Ir(cyclo[C(CHCH3)CHCHCHCH]) adsorbed on Si-terminated IrSi(011) (axes b < a < c) | rev-vdW-DF2 | q_Bader(ads) -0.74 e | adsorption-induced work function shift Δφ for a surface area of 1.57 nm² per adsorbate -0.78 eV | highest harmonic wavenumber of the adsorbate 3158 1/cm
bare Ru(0001), (2,4-dimethylpentadienyl)(ethylcyclopentadienyl)ruthenium adsorbed on a full inhibitor layer of bis(dimethylamino)dimethylsilane (bound by SiMe2(NMe2)2 → SiC6H17N2* + ½ H2; 1.9 per nm²), less one molecule per cell,, 1.57 nm² cell, gas at 10 Pa | transition-state theory on optB88-vdW//r2SCAN+rVV10 (remark: not checked against measurements; with estimated vibrations) | log10 of the equilibrium fractional coverage by the intact molecule at 250 °C, ignoring reactions -2.5
interstitial carbon near the 4H-SiC(11-20)/SiO2 interface, 6.4 Å into the 4H-SiC from interface 1, bonded to 1 C + 2 Si at charge +2, bonded to 1 C + 3 Si at charge -2 | DFT-HSE06 (remark: one site in one model; this method missed its lab check) | U_eff (q = +1) 0.71 eV | U_eff (q = 0) 0.79 eV | U_eff (q = -1) 0.38 eV
P42/nmc tetragonal ZrO2, La on 12.5% of cation sites, compensating O vacancies on 3.12% of O sites, Zr28La4O62 SQS supercell, one configuration, matched to the polar phase's (001) plane at 0% biaxial strain, own lowest-energy orientation | r2SCAN+rVV10 (remark: the tetragonal cell is distorted, and is tetragonal only on average) | ρ 6.101 g/cm^3 | effective polar phonon frequency 135 1/cm
AlCl on the Al/Ir-terminated (110) surface of IrAl | optB88-vdW//rev-vdW-DF2 (remark: the same calculation in rev-vdW-DF2 missed its lab check) | chemisorption or physisorption energy (negative if bound) -3.25 eV | E_form (ref. Al(s), HCl(g), H2(g)) -3.05 eV
β-gallia (#12), nearest-neighbor H_i–Fe_Ga pair, charge +1, at a 6-fold site of Ga, Cs symmetry, local vibrational mode: the 3rd highest of 3, a bend or wag of H across its bond to O | RPBE at r2SCAN's lattice | harmonic wavenumber 1300 1/cm
oxygen-deficient Al-doped rutile TiO2 (4 Ti-site Al and 2 O vacancies in 16 f.u.), most favorable arrangement found, no external stress | DFT-PBEsol (remark: not checked against measurements) | energy relative to 0.75 rutile TiO2 + 0.125 corundum Al2O3 146.0 meV per formula unit
PH3/NiSi(010) adsorption system, bare substrate, Pnma axes with b < a and b < c, coverage 0.89 per nm², reacted: split into PH2 (on Si) and H (on Si), 1 P-H bond opened | rev-vdW-DF2 (remark: not checked against measurements; the thin slab distorts; the surface is metastable, as it has a lower form; other products may be lower) | energy of reactive adsorption from the gas phase, negative for exothermic adsorption -1.67 eV
a single Cu adatom on one layer of pseudomorphic Ru on Cu(111) | RPBE (remark: the same calculation in r2SCAN+rVV10 missed its lab check on metal adatoms; the adatom is metastable, as it's lower once it enters or rearranges the surface; the adatom is partly embedded, or the surface buckles under it; the added element's arrangement is assumed) | adatom adsorption energy E_ads (gas-phase atom as zero, negative if bound) -2.992 eV
chlorinated monoclinic HfO2(-111) at 2.3 terminal plus 6.9 bridging Cl per nm², etch step *HfCl3 + HF(g) → *HfCl3-F + H (on 1 O) (HF splitting its H-F bond), surface area of 1.31 nm² per cell | ωB97M-V//r2SCAN+rVV10 (remark: not checked against measurements; includes the strain of a crowded layer) | adsorption energy of the unreacted molecule (negative = exothermic) -0.34 eV | ΔE from the separated reactants to the product 0.43 eV | energy of the lowest-lying product found for the same dissociation relative to the separated reactants (connectivity may differ from that written) -0.52 eV
P21/c HfO2 with 6.25% of the cations replaced by Pr, charge-balanced by O vacancies at 1.56% site concentration, relaxed lattice parameters and positions (zero stress), one Hf30Pr2O63 SQS, no configurational averaging | r2SCAN+rVV10 (remark: not checked against measurements) | direction-averaged optical permittivity 4.57
aqueous cleavage of the Ga-N bond of Ga(OH)2(H2O)-NHGa(OH)2(H2O) (a cluster model of GaN) by H2O2 (keeping its O-O bond), pathway with the entering group first bound to the metal, at 1 M etchant with 3 more explicit waters | LC-ωPBE-D3(BJ)/SMD//B3LYP-D4 (remark: this method missed its lab check; includes the metal's uptake of water; the metal may hold too few waters; forms with a further bridge, which can be much lower, were left out) | reactant-complex free energy at 25 °C, referenced to the free reactants -5.1 kJ mol⁻¹ | free energy of TS1 (Ga–O formation with H transfer) relative to the isolated reactants at 25 °C 34.9 kJ mol⁻¹ | relative free energy of the pre-cleavage intermediate carrying a new non-aqua ligand on the metal (25 °C, sum of isolated reactants set to zero) 0.2 kJ mol⁻¹ | free energy of the second transition state (Ga–N bond breaking) relative to the isolated reactants at 25 °C 72.9 kJ mol⁻¹ | ΔG_PC relative to isolated reactants (T = 25 °C) -9.1 kJ mol⁻¹
Mo_i in amorphous Ru70Ta30, largest interstitial voids as initial sites, relaxed, arithmetic mean over sites | PBEsol on r2SCAN geometries (remark: the same calculation in r2SCAN missed its lab check; a learned potential made the glass; a lower path may be missing; single hops understate the barrier to diffusion) | lowest hopping barrier (single jump) 2.03 eV
cubic zinc(II) selenide (ZnSe) (#216), (111) ISF | PBEsol on r2SCAN geometries (remark: the same calculation in r2SCAN missed its lab check) | fault energy per unit area 19.6 mJ/m²
ZnInGaO4 (R3m), Li on In's site, ordered model, charge -2, no free-carrier scattering, 1e20 defects/cm³, averaged over directions | HSE06 (partly with r2SCAN force constants) + T-matrix and Boltzmann transport (remark: the same calculation in r2SCAN missed its lab check on dopants that give free carriers; the real, disordered material conducts heat much less well; rough, as an atom is too loosely held to be harmonic) | lattice thermal conductivity κ_L at 300 K in the mass-only approximation for defect scattering 23.4 W/(m·K)
amorphous In-Zn oxide (In:Zn = 1:3), Zn atom (bonded to 3 O; to 4 O without the defect; 2.52 Å from the defect) at an O vacancy (charge +2; the missing O was bonded to 4 Zn; nearest metals Zn at 2.4 Å, Zn at 2.5 Å, Zn at 2.6 Å, Zn at 2.6 Å and Zn at 3.3 Å) | DFT-r2SCAN (remark: not checked against measurements; a learned potential made the glass; includes a lasting rearrangement of the glass; without the cell's charged background, about 0.2 eV higher per unit of positive charge; with the core hole its sign may differ) | initial-state chemical shift of the Zn 1s binding energy from its mean in the defect-free film 0.53 eV | Zn 1s binding energy shift in the initial-state approximation, relative to the same atom without the defect 0.67 eV
conversion of adsorbed Hf(NH2)I4 to adsorbed Hf(HI)(NH)I3 on the Hf/N-terminated HfN(100) surface | r2SCAN+rVV10//rev-vdW-DF2 (remark: the same calculation in rev-vdW-DF2 missed its lab check; the program warned about an electronic state) | activation energy (E_a) relative to the adsorbed reactant state 1.71 eV
anatase cell of 8 TiO2 units with 1 Sc and 1 V occupying Ti positions, lowest-energy configuration found, relaxed to zero stress, space group P-42m, parent anatase axes with a ≤ b, single domain at 0 K and constant strain | DFT (LDA) (remark: the same calculation in r2SCAN+rVV10 missed its lab check) | large-signal ε_r (E ∥ b, ±1 MV/cm) 50.7 | induced polarisation along the b axis at 1 MV/cm 4.40 μC/cm2 | charged energy density for a b-axis field of 1 MV/cm 2.19 J/cm³
the aqueous equilibrium [Hf(OH)6]²⁻ + H2O2 ⇌ [Hf(O2)(OH)4(H2O)]²⁻ + H2O, ligand, in any protonation state: peroxide | LC-ωPBE-D3(BJ)/SMD//B3LYP-D4 with no outer waters (remark: not checked against measurements, and ωB97M-V/SMD's mean absolute error on binding constants is 8.1 log units) | log K at 25 °C 2.0
reaction TiCpCl* → Ti(Cp)* + Cl* on N/Ti-terminated TiN(100) | harmonic transition-state theory on RPBE//rev-vdW-DF2 | log10 k_fwd (s⁻¹) at 200 °C 1.3 | log10 k_fwd (s⁻¹) at 300 °C 3.4 | log10 k_fwd (s⁻¹) at 400 °C 4.9 | 300 °C reverse rate constant per site at unit coverages, log10(k/s⁻¹) 9.0
a free-standing (100) film of 2 cation layers cut from θ (C2/m) Al2O3, indexed on a 11.8 × 2.9 × 5.6 Å cell, bare | r2SCAN on r2SCAN+rVV10 geometries (remark: not checked against measurements) | surface energy (mean of both faces) 0.74 J m⁻² | energy relative to the bulk α (corundum, R-3c) phase 432.7 meV per cation | energy of the crystal that it was cut from relative to the bulk α (corundum, R-3c) phase 54.6 meV per cation | magnitude of the vacuum-level step across the film 0.01 eV
Cl-covered Pt(111) at a coverage of 15.0 Cl atoms/nm², starting from the clean surface, surface area of 0.80 nm² per cell | r2SCAN+rVV10 (remark: a rebuilt layer, which a real surface needn't reach; from a provisional projection; r2SCAN+rVV10's magnetism here may be an artefact) | initial mean ICOHP of intact Pt–Pt backbonds, surface Pt later bonded to 1 added Cl -1.07 eV | final-state average ICOHP of the unbroken back bonds to Pt of surface Pt atoms having 1 added Cl neighbours -1.06 eV
interstitial H in amorphous Ga-Zn oxide (Ga:Zn = 1:5), 150-atom sample no. 2 | DD-PBE0 + transition-state theory with r2SCAN prefactors (remark: a learned potential made the glass; the activation energy is too high, to judge by measurements) | diffusion activation energy of the defect (charge state +1, 100–400 °C) 1.29 eV | log10 of the diffusion pre-exponential factor D_0 in cm²/s, charge state +1, 100 to 400 °C -1.2
perovskite SrTiO3 with 1 La for Sr and 1 Al for Ti in 4 formula units, lowest arrangement found, (001) film at -1% biaxial strain, space group P2, pseudocubic axes a ≤ b, single domain at 0 K and fixed strain | DFT (LDA) (remark: the same calculation in r2SCAN+rVV10 missed its lab check; for one orientation of the dopants; omits the quantum motion that keeps real SrTiO3 non-polar) | directionally averaged static relative permittivity ε_r 76.7 | static dielectric constant ε_s normal to the film plane 58.6 | static dielectric tensor component ε_aa 64.2 | b-axis static k value 107 | zero-frequency relative permittivity for E ∥ c 58.6
(2×1)-reconstructed Si(100) surface with each dimer atom capped by a single H, etch step (*Si)2(*SiH)SiBr + HF(g) → (*Si)2SiBrF + *SiH2 (HF breaking the Si-Si dimer bond), simulation cell of 1.18 nm² | r2SCAN+rVV10 | Si-F distance at the transition state (a bond that the reaction forms) 2.00 Å | Si-H distance at the transition state (a bond that the reaction forms) 1.87 Å | scissile F–H bond length in the transition structure 1.09 Å | scissile Si–Si bond length in the transition-state geometry 2.94 Å | lower bound on the imaginary frequency of the transition state 672 1/cm
polar o-phase (Pca21) Hf0.5Zr0.5O2 (001) layer between two grounded Si-terminated CoSi2 (001) contacts, 8 cation planes thick, ordered alloy, fluorite-type CoSi2 strained to fit the film, abrupt single-domain model, polarization counted from cubic fluorite, with 1 O removed for each outermost cation at its top interface, at the top electrode | r2SCAN+rVV10 (remark: this method missed its lab check; the electrode is strained by up to 5.1%; includes any change in the interface's bonding) | electron barrier change ΔΦ_n upon polarization switching (away from the electrode minus toward it) 1.13 eV | n-type SBH difference between polarization states (away from minus toward the electrode, scaled to large film thickness) 1.27 eV | effective screening length λ_eff 0.102 Å
gas-phase reaction WCl(OH)5 → WCl(OH)4 + OH | a collision-limit estimate on CCSD(T)//PBE0-D3(BJ) (remark: not checked against measurements) | log10(k∞,max/s⁻¹) at 200 °C -16.0 | log10(k∞,max/s⁻¹) at 300 °C -10.0 | log10(k∞,max/s⁻¹) at 400 °C -5.9
w-aluminium nitride, point defect H_i, charge 0, spin 1/2, about C3v symmetry, nucleus: Al with 4 N at 1.88 to 1.90 Å, 3.96 Å from the atom with the most spin, mean of 3 alike | PBEsol on HSE06 geometries (remark: this charge is never the stable one) | quadrupole coupling constant C_Q(²⁷Al) 1.73 MHz | net unpaired spin inside the atomic Voronoi polyhedron 0.013 electrons
bare Co(0001) surface, reaction Hf(NMe2)4 → C8H23HfN4* + H* (by C-H scission; Hf(NMe2)4 = tetrakis(dimethylamido)hafnium) at a full inhibitor layer of acetic acid (bound by AcOH → C2H3O2* + ½ H2; 6.8 per nm²), less one molecule per cell,, A = 1.47 nm² per cell | rev-vdW-DF2//r2SCAN+rVV10 (remark: not checked against measurements; a product has no bond to the surface, and might desorb) | ΔE, separated reactants → adsorbed products 0.28 eV
the gas-phase oxidative addition Ni(CO)3 + CH3OH → NiH(CH3O)(CO)3 | ωB97X-D3(BJ) | activation entropy at 298 K and 1 bar relative to the separated reactants on the singlet surface -144.2 J/(mol K) | zero-point energy correction to the activation enthalpy from separated reactants (singlet pathway) -9.3 kJ mol⁻¹
the gas-phase dissociation RhBr(CO)2⁺ → Rh(CO)2 + Br⁺ | ωB97M-V//ωB97X-D3(BJ) (remark: not checked against measurements) | energy change on dissociation at 0 K 5.76 eV
the aqueous cleavage of the Si-C bond of Si(OH)3-CH2SiH3 (a cluster model of SiC or SiCO) by water, 4 further explicit waters, in pure water, associative path | PBE0-D3(BJ)/SMD//B3LYP-D4 (remark: this method missed its lab check) | reactant-complex free energy at 25 °C, referenced to the free reactants 10.6 kJ mol⁻¹ | free energy of TS1 with respect to the isolated reactants at 25 °C (Si–O formation with 2 H transfers) 94.5 kJ mol⁻¹ | free energy ΔG of the reaction intermediate referenced to infinitely separated reactants (adduct, 25 °C) 96.4 kJ mol⁻¹ | Gibbs energy at 25 °C of the second transition state, where the Si–C bond is cleaved and hydrogen is transferred, referenced to infinitely separated reactants 171.9 kJ mol⁻¹ | ΔG_PC relative to isolated reactants (T = 25 °C) -61.1 kJ mol⁻¹